formula, space group, system, method, calculated band-gap energy [eV]
TaCu4Al3, P4/mmm, -, HSE06, 0.00
tetragonal Cd4SnSe5, "I4/mmm, no. 139", +0.75% [110] uniaxial strain, PBEsol, 0.00
orthorhombic NaIn2I3, "Immm, no. 71", -, GAM, 1.95
hexagonal Hf3Zr3GeSi2, "P-62m, no. 189", -, HSE06, 0.00
rhombohedral Cu2CrBr6, "R3, no. 146", -, HSE06, 0.00
rhombohedral TiBi2RuO6, "R3, no. 146", -, PBEsol+DMFT, 1.18
tetragonal VCoGe2, "P4/nmm, no. 129", -, r2SCAN+SOC, 0.00
monoclinic strontium peroxide, "C2/c, no. 15", shear strain of +0.75% between the [010] and [001] directions, M06-SX, 5.57
rhombohedral UCo3, "R-3m, no. 166", (0001) plane strained biaxially by +4.5%, HSE06, 0.00
triclinic Cu2HgSiS2TeSe, "P1, no. 1", (001) plane strained biaxially by -3%, HSE06, 1.37
orthorhombic CdZnSnO4, "Pmma, no. 51", -, MS2, 0.75
orthorhombic RuCu5, "Cmmm, no. 65", under an applied pressure of 5 GPa, HSE06, 0.00
orthorhombic NiPt3Te4, "Fmmm, no. 69", -, HSE06, 0.00
rhombohedral Sb3Al5PAs7, "R3m, no. 160", -, HSE06, 0.00
TlPbSbBr6, P312, -, rSCAN, 2.45
K4CdAs2, R-3m, -, HSE06, 1.20